Simulation summary

| compound | system | method | remark | ¹⁷O quadrupolar coupling constant C_Q [MHz] |
|---|---|---|---|---|
| InGaZnO4 quenched into the amorphous state at 3 K ps⁻¹ | O atom (bonded to 2 In and 1 Zn; 2.73 Å from the defect) at an O vacancy holding one H (charge -1; as H on metal; the missing O was bonded to 2 In and 1 Ga; nearest metals Ga at 1.5 Å, In at 1.8 Å, In at 2.3 Å, Zn at 3.1 Å and Zn at 3.2 Å) | LAK on r2SCAN geometries | such values missed their lab check; a learned potential made the glass; it may ionize in a larger cell; metals trap two of the electrons, and in HSE06 such forms are almost never as stable as charge +1 | 4.73 |